DFT results

| Compound | Case | Method | Remark | Vertical charge transition level above the GaN VBM (charge +1 → 0) [eV] | E_relax after vertical transition (+1 → 0) [eV] | Mass-weighted distortion ΔQ (+1/0) [amu^½ Å] |
|---|---|---|---|---|---|---|
| SiO2/GaN(1-100) interface with a nearby oxygen vacancy | d = 4.5 Å from interface 1 into a-SiO2, local coordination 2 × Si | HSE06 | one site in one model; a metastable level; this method missed its lab check; includes rebonding | 2.50 | 2.13 | 2.8 |